TbAl2Ge2 (P-3m1) | r2SCAN (remark: 4f levels left out) | calculated band-gap energy 0.00 eV